First-principles data

Calculations on a Si atom (bonded to O and 3 C) of intact adsorbed SiMe3(OMe) on distorted cubic TaN(100) without adsorbates (coverage 0.65 per nm²) with r2SCAN+rVV10 (remark: the thin slab distorts; the surface is metastable, as it has a lower form; at best metastable, as a reacted form is lower) yield a Si–O bond length of 1.71 Å, a d_min(Si–C) of 1.86 Å, a largest bonded Si–C distance of 1.87 Å and a perpendicular height above the outermost heavy atom of the adsorbate-free substrate of 2.8 Å.
Calculations on a surface Si atom (bonded to O and 2 C, and to Cl of the adsorbate; 1.1 Å below the adsorbate-free surface's top heavy atom) beside reacted BCl3 (split into CH3BCl2 (with CH3 from the slab, with no bond to the surface) and Cl (on Si)) on amorphous SiO2 with 2.1 OSiMe3 and 2.1 OH per nm² (coverage 0.69 per nm²) with r2SCAN+rVV10 (remark: one small patch, and a learned potential made the glass; the surface is metastable, as it has a lower form; other products may be lower) yield a Si–O bond length of 1.64 Å, a d_min(Si–C) of 1.84 Å, a largest bonded Si–C distance of 1.85 Å and a Si–Cl bond length to the adsorbate of 2.08 Å.